Calculated properties

rhombohedral ordered K0.7Na0.3Cl (R-3m, rhombohedral) by r2SCAN meta-GGA → ion-clamped dielectric constant 2.30
Bi2O3 (P-421c) by r2SCAN meta-GGA → ion-clamped dielectric constant 5.72, minimum optical phonon frequency at q = 0 30 cm^-1, ω_max(Γ) with LO–TO splitting 646 cm^-1